H-covered Si(111), reaction SiHCl(g) + H* → SiH2Cl* (insertion in a surface bond) at a surface Si atom, 1.15 nm² cell by HSE06-D3(BJ)//r2SCAN+rVV10 with a CCSD(T) cluster correction (remark: not checked against measurements) → reactant adsorption energy (negative if bound) -0.53 eV, final-state energy referenced to the separated reactants -2.45 eV